Calculations on MnCoNi2 in Pmmm (-0.5% uniaxial strain along [001]) with PW91 yield a net spin moment of 0.0 μB per atom. With DFT-PBE, we obtain for eta-Mo6Ni6C a net spin moment of 0.0 μB per atom.